{"formula": "β-Si₃N₄(0001) with surface densities of 6.0 nm⁻² for NH₂ and 6.0 nm⁻² for NH", "case": "loss peak (mostly the antisymmetric N-H stretch of weakly hydrogen-bonded NH2 bonded to Si) in the infrared difference spectrum (after less before, reacting groups only, field normal to the surface, 20 cm-1 line width) of the step N-H* + HfBr4 → N-HfBr3* + HBr, 1.5 nm² cell", "xc": "r2SCAN+rVV10", "remark": "not checked against measurements; the product may have lower forms", "loss of infrared intensity per cell, expressed as that of a single line of equal height [km/mol]": 22}
{"formula": "amorphous In-Ga-Zn oxide (In:Ga:Zn = 3:2:1)", "case": "O atom (neighbours Ga at 1.86 Å (which has 4 O), Ga at 1.98 Å (5 O), In at 2.18 Å (6 O), In at 2.26 Å (5 O); 3.97 Å from the defect) at an O vacancy (charge 0; the missing O was bonded to 2 In and 1 Ga; nearest metals In at 1.7 Å, In at 1.9 Å, Ga at 2.6 Å, Ga at 3.1 Å and Ga at 3.4 Å)", "xc": "LAK with a full core hole on r2SCAN geometries", "remark": "such values missed their lab check; a learned potential made the glass", "defect-induced shift of the same atom's O K-edge onset [eV]": -0.18, "centre-of-gravity shift of the O K-edge absorption spectrum with respect to the same atom in the defect-free cell [eV]": -0.05}
{"formula": "gas-phase formation of Y(C₂H₅)Cl₂ and Zn(C₂H₅)Cl from YCl₃ and Zn(C₂H₅)₂ via ligand exchange", "xc": "collision-limit rate theory on PW6B95-D3(BJ)//ωB97X-D3(BJ)", "remark": "not checked against measurements; no saddle was found, and the real rate may be far lower", "upper-bound log₁₀[k∞(100 °C)/(cm³ molec⁻¹ s⁻¹)]": -17.4, "upper-bound log₁₀[k∞(200 °C)/(cm³ molec⁻¹ s⁻¹)]": -15.6, "upper-bound log₁₀[k∞(300 °C)/(cm³ molec⁻¹ s⁻¹)]": -14.4, "upper-bound log₁₀[k∞(400 °C)/(cm³ molec⁻¹ s⁻¹)]": -13.6}
{"formula": "α-Al₂O₃", "sg": "#167", "case": "Ru-for-Al substitution, charge -2, spin 1/2, about C1 symmetry, nucleus: O with 3 Al at 1.75 to 1.90 Å and 1 Ru at 2.30 Å, 2.3 Å from the atom with the most spin", "xc": "DD-PBE0 on HSE06 geometries", "remark": "this charge is never the stable one", "¹⁷O isotropic hyperfine coupling constant [MHz]": -95.1, "axial component of the ¹⁷O hyperfine tensor, (A∥ − A_iso)/2 [MHz]": -13.1, "¹⁷O nuclear quadrupole coupling e²Qq/h [MHz]": 2.57, "Voronoi spin population of the atom [electrons]": 0.087}
{"formula": "(001)-oriented anatase TiO₂ after surface hydroxylation (4.7 × 10¹⁴ terminal OH groups/cm²)", "case": "surface Ti atom (bonded to 5 O, and to N of the adsorbate; 1.5 Å below the adsorbate-free surface's top heavy atom; one of 2 alike) beside intact adsorbed Hf(NMe2)4, coverage 0.78 per nm²", "xc": "PBEsol ΔSCF on r2SCAN+rVV10 geometries", "remark": "its lab check passed, but had no case like this; the real surface's full reconstruction is left out; at best metastable, as a reacted form is lower; less sure, as electrons probably drifted into a level that the hole pulls down; less sure for a transition metal in a compound", "Ti 2p3/2 BE shift from the substrate signal [eV]": -0.31}
{"formula": "a free-standing (112) film of 8 cation layers cut from tetragonal (P42/nmc) HfO2", "case": "indexed on a 3.6 × 3.6 × 5.2 Å cell, with 3 HCl taken up on each face per 36 Å² cell", "xc": "r2SCAN+rVV10", "remark": "not checked against measurements; it may have no barrier to the lower form; sensitive to the arrangement of H; only metastable", "average Bader charge on the cations of cation plane 7, counting from the surface of higher vacuum energy [e]": 2.66, "average Bader charge on the cations of cation plane 8, counting from the surface of higher vacuum energy [e]": 2.62}
{"formula": "wurtzite GaN", "sg": "P63mc", "case": "Fe on Ga's site next to interstitial Be, charge +2, Cs symmetry, local vibrational mode: the 3rd highest of 5, in a phonon gap", "xc": "DFT (r2SCAN)", "squared amplitude of the normalised mass-weighted eigenvector on a Ga atom 2.27 Å from the defect Be, smaller of 2 such values": 0.03, "angle of the mode eigenvector to the crystallographic c axis at the defect's beryllium atom [degrees]": 1}
{"formula": "reaction Ti(N(CH3)2)2Cl2* → Ti(CH3NCH2)(N(CH3)2)Cl2* + H* on Al-terminated γ-TiAl(110) precovered with 3.7 N(CH3)2 per nm²", "case": "1.37 nm² cell", "xc": "r2SCAN+rVV10//rev-vdW-DF2", "remark": "the same calculation in rev-vdW-DF2 missed its lab check on clean surfaces' barriers; the energy of spin polarization is rev-vdW-DF2's; the program warned about an electronic state; no saddle was found on the path; the slab's lower magnetic state isn't used", "energy barrier of the proposed pathway from the adsorbed reactant [eV]": 1.90, "maximum energy along the proposed reaction path, relative to the gas-phase reactant [eV]": 1.26}